Computed values

MgO (Fm-3m), interstitial H next to interstitial H
functional: PBE0
binding energy (positive if they attract) (H_i(+1) + H_i(+1) → H_i–H_i(+2)): -0.34 eV
binding energy (positive if they attract) (H_i(-1) + H_i(+1) → H_i–H_i(0)): 2.39 eV
binding energy (positive if they attract) (H_i(-1) + H_i(-1) → H_i–H_i(-2)): -0.03 eV

m-ZrO2, aluminum-tantalum pair (AlZr–TaZr)
functional: PBE0
remark: the host may rearrange around Al_Zr–Ta_Zr(+2); the host may rearrange around Al_Zr(+1)
binding energy (positive if they attract) (Al_Zr(+1) + Ta_Zr(+1) → Al_Zr–Ta_Zr(+2)): -0.02 eV

2H-WS2 (P63/mmc), vacancy of S next to a vacancy of S
functional: r2SCAN
remark: v_S–v_S(-2) has its parts in two layers
binding energy (positive if they attract) (v_S(-1) + v_S(-1) → v_S–v_S(-2)): -0.06 eV

wurtzite ZnO (P63mc), hydrogen-hydrogen pair (H_i–H_i)
functional: PBE0
binding energy (positive if they attract) (H_i(+1) + H_i(+1) → H_i–H_i(+2)): -0.29 eV

baddeleyite-type HfO2, aluminum-nitrogen pair (AlHf–NO)
functional: PBE0
binding energy (positive if they attract) (Al_Hf(-1) + N_O(+4) → Al_Hf–N_O(+3)): 3.18 eV
binding energy (positive if they attract) (Al_Hf(-1) + N_O(-1) → Al_Hf–N_O(-2)): -0.32 eV

hafnon (HfSiO4), phosphorus-vacancy pair (PSi–VSi)
functional: r2SCAN
remark: P_Si–v_Si(-3) may not be converged; P_Si–v_Si can rearrange into a lower defect; v_Si(-4) may not be converged; v_Si can rearrange into a lower defect
binding energy (positive if they attract) (P_Si(+1) + v_Si(-4) → P_Si–v_Si(-3)): 0.99 eV

θ-Al2O3 (C2/m), gallium-silicon pair (GaAl–SiAl)
functional: HSE06
binding energy (positive if they attract) (Fermi level at the valence band's top): 0.03 eV
binding energy (positive if they attract) (Fermi level at mid-gap): 0.03 eV
binding energy (positive if they attract) (Fermi level at the conduction band's bottom): 0.83 eV
binding energy (positive if they attract) (between neutral defects): 0.27 eV

h-BN (P63/mmc), N on B's site next to a vacancy of B
functional: PBE0
remark: v_B can rearrange into a lower defect
binding energy (positive if they attract) (N_B(+1) + v_B(0) → N_B–v_B(+1)): 2.93 eV
binding energy (positive if they attract) (N_B(+1) + v_B(-1) → N_B–v_B(0)): 2.68 eV
binding energy (positive if they attract) (N_B(0) + v_B(-1) → N_B–v_B(-1)): 1.33 eV
binding energy (positive if they attract) (N_B(0) + v_B(-2) → N_B–v_B(-2)): 1.29 eV